Computed values

At the optB88-vdW level, Ca2BiSb2 [Immm] shows a formation energy of -0.72 eV/atom.
According to DFT (PBEsol), MoW5Pt2 [C2/m] has a mean density of states in a window of roughly ±0.4 eV centred on E_F of 0.756 states/eV per atom, a G_VRH of 116.3 GPa, a Young's modulus (Voigt–Reuss–Hill average) of 309.6 GPa, a maximum zone-centre phonon frequency ω_max of the modelled cell of 237.3 cm⁻¹, an energy relative to the composition-weighted average of Mo3Pt and W3Pt in their P2/m forms of 3.351 meV per atom and a ν (Hill average) of 0.331.
At the HSE06+BSE level, GaAl2BN4 [I-42m] (at 3 GPa) shows a real part of the complex refractive index at 589 nm with excitonic effects of 2.287.
According to rVV10, Pb2TiS3Se3 [P3m1] has a V/N of 24.7 Å³/atom.
According to r2SCAN meta-GGA, AlInO2 [I4mm] (remark: doubtful) has a hole eff. mass (directional harmonic avg.) of 0.803 m_e.
According to DFT (PBEsol), CoAlGe [P4/nmm] has an elastic stiffness c13 of 87.08 GPa, an elastic stiffness c33 of 320.1 GPa, an elastic stiffness c44 of 61.49 GPa, a highest spin magnetic moment among all atomic sites of 0.400 μ_B, a ν (Hill average) of 0.275 and a longitudinal wave speed c_L in a polycrystal of 6.026 km/s.
According to HSE12, FeCoAl2 [Fm-3m] has a mean density of states in a window of roughly ±0.2 eV centred on E_F of 0.225 states/eV per atom and an average Fermi velocity of 8.456 10⁵ m/s.
At the r²SCAN+SOC level, VRu2Si [Fm-3m] (at 7.5 GPa) (remark: not the ground state) shows a magnetization M of 0.25 μB/atom.
According to PBEsol+DMFT, VFe3 [Pm-3m] (+0.5% uniaxial strain along [111]) has a largest screened d-shell local moment in the paramagnetic phase of 0.930 μ_B, a max. d-shell μ_inst of 2.025 μ_B and a ratio of the quasiparticle effective mass to the band mass of 2.299.
According to DFT (PBEsol), TiNbNi [Ima2] has a formation energy of -0.26 eV/atom.
According to r2SCAN meta-GGA, Ga4Al2P3As3 [P-4m2] (+3% uniaxial strain along [100]) has a static dielectric constant ε_0 of 11.7.
According to MN15, KRb2P [Fm-3m] has a V/N of 35.6 Å³/atom.
At the DFT (PBEsol) level, cubic BaRuO3 shows a softest optical mode frequency at q = 0 (negative if unstable) of 141.4 cm⁻¹.
According to HSE06 hybrid DFT, CdInGaSiO6 [R3] has a formation energy of -1.89 eV/atom.
At the HSE06 hybrid DFT level, Sc4InSiC2 [P-6m2] shows a formation energy of -0.68 eV/atom.
According to HSE06+D3, SiSeS [P2/m] has a calculated electronic band gap of 1.28 eV.
According to DFT (PBEsol), MgZn5Se6 [Cm] has a static dielectric constant ε_0 of 9.7.
At the HSE06 hybrid DFT level, TiFePt2 [Fmmm] shows a calculated electronic band gap of 0.00 eV.
According to HSE06 hybrid DFT, Bi2O2S [Pnnm] (-0.5% uniaxial strain along [001]) has a calculated electronic band gap of 1.60 eV.
At the PET-MAD-S 1.6 (machine-learned potential) level, HfSnO4 [Cmmm] (-2.25% biaxial strain in the (100) plane, other dimensions held) shows an E_strain of 24.39 meV per atom and a direction-averaged in-plane stress σ_ip (positive for tension) of -14.89 GPa.
At the r2SCAN meta-GGA level, SrCdIn2Ge [I4mm] shows a volumetric mass density of 6.278 g/cc, an average distance from each atom to its closest neighbor of 2.913 Å, an a of 4.768 Å, a unit-cell parameter c of 11.69 Å and a mean distance between the cadmium site and the 5 closest atoms of 2.833 Å.
According to Hartree-Fock, BaZnO2 [P3121] (-3% uniaxial strain along [1-100]) has a calculated electronic band gap of 11.59 eV.
At the AM05 level, B2NP [I-42d] (at 3 GPa) shows a V/N of 8.5 Å³/atom.
According to Stillinger-Weber (force field), wurtzite CdS (-0.75% uniaxial strain along [1-100]) has a softest optical mode frequency at q = 0 (negative if unstable) of 96.44 cm⁻¹.
According to MACE-MPA-0 (machine-learned potential), La2NiPdMn2Ge4 [C222] has a G_VRH of 48.97 GPa, a Young's modulus (Voigt–Reuss–Hill average) of 123.9 GPa, a maximum zone-centre phonon frequency ω_max of the modelled cell of 213.2 cm⁻¹, an energy relative to the composition-weighted average of LaPdMnGe2 and LaNiMnGe2 in their I-4m2 forms of -6.605 meV per atom, a ν (Hill average) of 0.265 and a longitudinal wave speed c_L in a polycrystal of 4.566 km/s.
According to r2SCAN meta-GGA, Sc6As3TeSe2 [C2/m] has a formation energy of -1.69 eV/atom.
At the PBEsol+SOC level, CoIr3 [P4/mmm] shows a mean density of states in a window of roughly ±0.4 eV centred on E_F of 1.286 states/eV per atom, a highest spin magnetic moment among all atomic sites of 0.856 μ_B and a magnitude of the largest atomic orbital magnetic moment of 0.010 μ_B.
According to HSE06 hybrid DFT, SnGe [Pmna] has a V/N of 28.7 Å³/atom.
At the r2SCAN meta-GGA level, GaAlBP3 [P3m1] shows an a of 3.646 Å, a unit-cell parameter c of 9.096 Å, a volumetric mass density of 3.178 g/cc, an average distance from each atom to its closest neighbor of 2.170 Å, a min. P–1NN distance of 1.974 Å and a longest P–neighbour distance in the first coordination sphere of 2.345 Å.
At the DFT (PBEsol) level, La2Si2Te [R-3m] (on the lattice of La2Ge2Te) shows a bulk resistivity at room temperature of 53.7 μΩ·cm.
According to HSE06+D3(BJ), CH2N4 [P1] has a calculated electronic band gap of 6.85 eV.
According to HSE06 hybrid DFT, La3O4Br [P4/mmm] has a calculated electronic band gap of 3.91 eV.